Computed values

DFT-r2SCAN run on SrCu9Si4 (001) in I4/mcm, tetragonal (remark: on (001), C next to Cu and Sr, O to Cu and Si, at a higher saddle than the lowest, with the bond at 1.80 Å) finished: energy of the CO2 dissociation transition state with the r2SCAN functional = 0.06 eV
r²SCAN+rVV10 run on La3CuSn2 in Pnma, orthorhombic finished: D_calc = 6.64 g cm⁻³, decomposition energy (negative if stable) = 24 meV atom⁻¹, atomization energy per atom = 4.70 eV/atom, DOS at the Fermi level = 0.42 per eV per atom
DFT-r2SCAN run on WGe2 (001) in I4/mmm, tetragonal, slab: large finished: hydrogen adsorption energy calculated with the r²SCAN functional = -0.25 eV, OH adsorption energy using the regularized-restored SCAN (r²SCAN) functional = -0.412 eV, r²SCAN adsorption energy difference ΔE_H − ΔE_OH = 0.16 eV
DFT-r2SCAN run on YGe2 in Cmmm, (061) surface finished: work function φ = 4.30 eV
DFT-r2SCAN run on HgBeS2 in I-42d, tetragonal finished: bulk modulus B0 = 76 GPa
DFT-HSE06 run on AgZnGaSe3 in Cm, monoclinic finished: calculated smallest direct gap = 1.14 eV
DFT-r2SCAN run on CaAcIn (11-20) in P63/mmc, hexagonal finished: work function φ = 3.16 eV
DFT-HSE06 run on NiAsO4 in I41md finished: calculated smallest direct gap = 1.49 eV
DFT-HSE06 run on Na2BaGeO4 in I-42m finished: formation energy from the elements = -2.08 eV/atom
DFT-r2SCAN run on SnSi23 in Pm-3n finished: calculated E_gap = 0.00 eV
DFT-r2SCAN run on Y4PtCu3 in Pmm2, orthorhombic finished: modulus of elasticity in shear = 23 GPa, Young's modulus = 63 GPa
r²SCAN+rVV10 run on In5P3Te3 in Pmm2, orthorhombic finished: D_calc = 5.31 g cm⁻³, decomposition energy (negative if stable) = 17 meV atom⁻¹, atomization energy per atom = 3.22 eV/atom
r²SCAN+rVV10 run on BaAu2Sb2 (11-2) in P21/m, monoclinic finished: surface energy per unit area = 0.65 J m⁻²
r²SCAN+rVV10 run on NiIrCl6 in P-31c, trigonal finished: average volume per atom = 21.4 Å^3/atom
r²SCAN+rVV10 run on MgHg2Se3 in Imm2, interstitial He finished: interstitial helium binding energy = -0.39 eV, relaxation volume Ω_rel of an interstitial helium atom = 2.8 Å^3, change in total cell magnetisation on addition of one helium atom = 0.00 μ_B
r²SCAN+U run on tetragonal spinel Mn2TiO4 finished: calculated smallest direct gap = 1.93 eV